| Formula | Symmetry | Case | Functional | Remark | Hole mass (harmonic mean over directions) [m_e] |
|---|---|---|---|---|---|
| lithium metagermanate | Cmc21, orthorhombic | -0.5% equibiaxial strain in (010) | r2SCAN | doubtful | 2.769 |
| KF | Fm-3m | at 10 GPa | PBE | doubtful | 2.592 |
| RbAgO | I4/mmm, tetragonal | - | TPSS | doubtful | 3.913 |
| ordered AlSb0.6As0.4 | I-4m2, tetragonal | - | optB88-vdW | - | 0.203 |